crystal & space group & theory & remark & ω$_{max}$(Γ) [1/cm] \\
\hline
FeSi2O5 & Cccm & PBEsol+U & without LO-TO splitting & 1180 \\
Ti$_{3}$Po$_{2}$O$_{10}$ & P$\bar{4}$m2 & HSE & without LO-TO splitting & 709 \\
Al$_{2}$VO$_{5}$ (aluminum vanadium oxide) & C2/c & r²SCAN & without LO-TO splitting & 816 \\
RbTlHg$_{2}$Cl$_{6}$ (rubidium thallium mercury chloride) & P4/mmm & HSEsol & without LO-TO splitting & 299 \\
La6O6(O2)5 & C2/m & r²SCAN+rVV10 & without LO-TO splitting & 1182 \\
PbSiO3 & Pm-3m & r²SCANh & without LO-TO splitting & 574 \\
SeS$_{2}$ & P$\bar{3}$m1 & HSE06+D3 & without LO-TO splitting & 366 \\
TiGeO4 & Pmn21 & r²SCAN & without LO-TO splitting & 836 \\